Fe7 Ge1 (#12), (011) surface by r²SCAN+rVV10 → surface energy 2.6 J/m²
Al3 Hf1 Si1 (#57) by r²SCAN → net magnetic moment 0.0 μB per atom
MgIn2Te4 (I-4), light: 520, lifetime: 1, gap: HSE06, bands: semilocal by AMSET (on r²SCAN's bands) → mobility of electrons in the cell 241.7 cm²/(V s), mobility of holes in the cell 38.0 cm²/(V s)
B1 Co2 Ga1 (#15) by r²SCAN (remark: the magnetic order is undecided) → largest atomic moment 0.93 μB, magnetisation 0.00 T, size of the spin polarisation at Fermi level 0.00 %, lead of parallel spins over the best other order -9 meV per magnetic atom
Al2 Fe4 Ge1 Si1 (#123) by r²SCAN → shear modulus 132 GPa, Young's modulus 331 GPa
aluminium triazide (#148) by HSE06 → calculated band gap 4.6 eV
C2 Pa1 Sc2 (#164) by r²SCAN → density 6.51 g/cm³, energy above competing phases 30 meV/atom, cohesive energy 6.48 eV/atom, states at Fermi level 0.56 per eV per atom
Hg1 Mg2 O3 (#164) by r²SCAN+rVV10 → volume 12 Å³ per atom
ZnRh2SiS6 (Imma) by r²SCAN+rVV10 → net magnetic moment 0.0 μB per atom
As1 Nb1 O5 (#85) by HSE06 → formation energy -2.0 eV per atom
Co2 Ni1 (#63) by r²SCAN → volume 11 Å³ per atom
La2AlO4 (I4/mmm) by r²SCAN → bulk modulus 176 GPa
Fe3Ga5O12 (P-3m1) by r²SCAN → density 5.68 g/cm³, energy above competing phases 105 meV/atom, cohesive energy 4.95 eV/atom
TiCoNi2Sb4 (P4/mmm) by r²SCAN+rVV10 (remark: the magnetic order is undecided) → largest atomic moment 1.18 μB, magnetisation 0.07 T, size of the spin polarisation at Fermi level 9 %, lead of parallel spins over the best other order 0.0 meV per magnetic atom
Ca3RuInP4 (P-4m2) by r²SCAN → density 3.81 g/cm³, energy above competing phases 149 meV/atom, cohesive energy 4.09 eV/atom, states at Fermi level 0.22 per eV per atom
Fe2Rh3Si (P4/mmm) by r²SCAN → bulk modulus 218 GPa
Au1 Nb1 Sb1 Te4 (#160) by r²SCAN+rVV10 → formation energy -0.2 eV per atom
B2 Co3 W1 (#166) by r²SCAN → net magnetic moment 0.0 μB per atom
P4 Pt1 Si2 (#147) by r²SCAN+rVV10 → density 4.79 g/cm³, energy above competing phases 39 meV/atom, cohesive energy 4.68 eV/atom
BaFe2GeSe6 (P4/mbm) by r²SCAN → volume 30 Å³ per atom
B2 Er1 Fe3 (#191) by r²SCAN → volume 12 Å³ per atom
Cs1 Hg1 S1 (#65) by r²SCAN → formation energy -0.8 eV per atom
cubic cobalt diselenide (#205) by revTPSS → net magnetic moment 0.3 μB per atom
H6 Th1 Y3 (#166) by r²SCANh → net magnetic moment 0.0 μB per atom
F2 H1 O4 P1 Zr1 (#2) by diffusion Monte Carlo on cohesion (with LDA's fixed nodes, against r²SCAN+rVV10) → correction by diffusion Monte Carlo to the cohesive energy -0.09 eV per atom
As1 O6 Sc3 (#61) by r²SCAN+rVV10 → volume 12 Å³ per atom
As2 Cu15 O20 (#2) by r²SCAN → shear modulus 34 GPa, Young's modulus 95 GPa
B3 Co1 Nb2 W1 (#63), (041) surface by r²SCAN → surface energy 3.5 J/m²
Bi7 Co1 Sc1 (#12) by r²SCAN+rVV10 (remark: the magnetic order is undecided) → largest atomic moment 1.50 μB, magnetisation 0.05 T, size of the spin polarisation at Fermi level 12 %, lead of parallel spins over the best other order 0.0 meV per magnetic atom
Al1 N3 Sc2 (#31) by r²SCAN → formation energy -1.9 eV per atom
La3CuO5 (P3m1) by r²SCAN → density 5.98 g/cm³, energy above competing phases 36 meV/atom, cohesive energy 6.45 eV/atom, states at Fermi level 0.13 per eV per atom
Ti4Co8Sn3Si (I4/mmm) by r²SCAN → calculated band gap 0.0 eV